{"formula": "tetragonal Sc5Ag4In", "sg": "P4/mmm, tetragonal", "xc": "MS2", "remark": "doubtful: it includes the strain energy of another functional's geometry", "formation energy [eV per atom]": -0.4}
{"formula": "tetragonal Co5Mo3", "sg": "P4/mmm, tetragonal", "xc": "PBEsol", "remark": "doubtful: it relaxed to a cell whose proportions differ from the given one's by over 8%", "volume [Å³ per atom]": 12}
{"formula": "Ta4MoSi3", "sg": "Cmmm", "case": "at 2 GPa", "xc": "r²SCAN", "density of states within about 0.2 eV of the Fermi level [states/eV per atom]": 0.531}
{"formula": "ScInTeS5", "sg": "P1", "xc": "HSE06", "remark": "doubtful: it includes the strain energy of another functional's geometry", "formation energy [eV per atom]": -0.7}
{"formula": "cubic NaBaTiBiO6", "sg": "F-43m, cubic", "xc": "LDA", "volume [Å³ per atom]": 13}
{"formula": "Cd3S2Se", "sg": "R3m", "xc": "HSE12s", "calculated smallest direct gap [eV]": 1.798, "hole mass (harmonic mean over directions) [m_e]": 0.393}
{"formula": "rhombohedral W4Mo3", "sg": "R-3m, rhombohedral", "xc": "SCAN+rVV10", "volume [Å³ per atom]": 16}
{"formula": "Ba2Al2O5", "sg": "P4/mmm", "xc": "TM", "calculated smallest direct gap [eV]": 0.880}
{"formula": "rhombohedral Ti3MoSi4C8", "sg": "R3m, rhombohedral", "xc": "PET-OMat-S (machine-learned potential)", "shear modulus (Hill average) [GPa]": 73.12, "Young's modulus (Hill average) [GPa]": 193.2, "elastic constant C11 [GPa]": 321.1, "elastic constant C12 [GPa]": 111.9, "elastic constant C13 [GPa]": 95.61, "elastic constant C33 [GPa]": 374.0}
{"formula": "SnHf2SSe5", "sg": "Cm", "xc": "rev-vdW-DF2", "remark": "doubtful: the gap is so narrow that the bands may be inverted", "hole mass (harmonic mean over directions) [m_e]": 0.443}
{"formula": "B1 plutonium monoantimonide", "xc": "TM", "formation energy [eV per atom]": -0.8, "experimental value": "formation enthalpy = -150 kJ/mol (298 K)"}
{"formula": "tetragonal Mg3NbAu4", "sg": "P4/mmm, tetragonal", "case": "-1% (001) biaxial strain", "xc": "r²SCAN", "volume [Å³ per atom]": 17}
{"formula": "trigonal KLuFeCl6", "sg": "P312, trigonal", "xc": "SevenNet-l3i5 (machine-learned potential)", "remark": "without LO-TO splitting", "highest zone-center phonon [cm⁻¹]": 260}
{"formula": "tetragonal CoPd4Ni2Ag", "sg": "P4mm, tetragonal", "xc": "PBEsol+DMFT", "largest lasting moment of a d shell in the paramagnet [μB]": 1.866, "largest instantaneous moment of a d shell [μB]": 1.992}
{"formula": "tetragonal IrPtCo3Al5", "sg": "P4mm, tetragonal", "xc": "MACE-MPA-0 (machine-learned potential)", "lowest optical phonon at the zone centre (negative if imaginary) [cm⁻¹]": 56.29}
{"formula": "LiHTe", "sg": "Pmc21", "case": "+0.75% biaxial strain in the (100) plane", "xc": "PBEsol", "lattice constant a [Å]": 6.727, "lattice constant b [Å]": 4.478, "lattice constant c [Å]": 8.951, "density [g/cm³]": 3.339, "mean distance to the nearest neighbour [Å]": 2.056, "shortest distance from Li to its first shell of neighbours [Å]": 2.801}
{"formula": "monoclinic Cu2HgSiSSe3", "sg": "Cm, monoclinic", "xc": "PBEsol", "lattice constant a [Å]": 7.976, "lattice constant b [Å]": 8.005, "lattice constant c [Å]": 6.641, "density [g/cm³]": 6.076, "mean distance to the nearest neighbour [Å]": 2.300, "β of the conventional cell [°]": 126.4}
{"formula": "rhombohedral Ti2GaC", "sg": "R3m, rhombohedral", "xc": "PBEsol", "volume [Å³ per atom]": 13}
{"formula": "monoclinic CdSnAsSb", "sg": "Cc, monoclinic", "xc": "MACE-MPA-0 (machine-learned potential)", "bulk modulus [GPa]": 41}
{"formula": "trigonal Li2Ta2Se3S", "sg": "P3m1, trigonal", "xc": "HSE06", "volume [Å³ per atom]": 17}
{"formula": "IrSnSe4", "sg": "P2/m", "xc": "HSE06+D3(BJ)", "density of states within about 0.2 eV of the Fermi level [states/eV per atom]": 0.250, "shear modulus (Hill average) [GPa]": 41.51, "Young's modulus (Hill average) [GPa]": 105.3, "Poisson's ratio (Hill average)": 0.269, "longitudinal speed of sound in a polycrystal [km/s]": 3.956, "transverse speed of sound in a polycrystal [km/s]": 2.225}
{"formula": "triclinic C20H14N2O8", "sg": "P-1, triclinic", "case": "at 2 gigapascals", "xc": "DD-RSH-CAM", "calculated band gap [eV]": 4.0}
{"formula": "rhombohedral AuGa4Sb", "sg": "R-3m, rhombohedral", "xc": "r²SCAN+SOC", "formation energy [eV per atom]": 0.0}
{"formula": "trigonal FeCoSn", "sg": "P3m1, trigonal", "xc": "PBEsol", "density of states within about 0.2 eV of the Fermi level [states/eV per atom]": 0.417, "spin polarisation near the Fermi level [%]": 28.30, "largest spin moment on one atom [μB]": 2.763}
{"formula": "tetragonal indium bismuthide", "sg": "P4/nmm, tetragonal", "case": "under biaxial strain of +4.5% in the (100) plane, other dimensions fixed", "xc": "PBEsol", "lowest optical phonon at the zone centre (negative if imaginary) [cm⁻¹]": 33.98}
{"formula": "Sr3Mg2P4", "sg": "C2/m", "case": "+1% biaxial strain in the (100) plane", "xc": "HSE06", "calculated smallest direct gap [eV]": 0.567}
{"formula": "tetragonal Mn2CrGa3", "sg": "P4/mmm, tetragonal", "xc": "PBEsol", "remark": "not the ground state", "formation energy [eV per atom]": -0.1}
{"formula": "hexagonal CaRh3Si2", "sg": "P6/mmm, hexagonal", "xc": "LDA", "volume [Å³ per atom]": 15}
{"formula": "KCd2F5", "sg": "Immm", "xc": "vdW-DF3-opt2", "remark": "doubtful: it includes the strain energy of another functional's geometry", "formation energy [eV per atom]": -2.4}
{"formula": "BaCuSO", "sg": "Pmmm", "case": "+0.75% uniaxial strain along [001]", "xc": "r²SCAN", "volume [Å³ per atom]": 20}
{"formula": "MgHg3S2Se2", "sg": "R3m", "xc": "HSE06", "formation energy [eV per atom]": -0.6}
{"formula": "tetragonal carbon ditelluride", "sg": "P4_2/mnm, tetragonal", "case": "at 2 gigapascals", "xc": "r²SCAN+rVV10", "volume [Å³ per atom]": 30}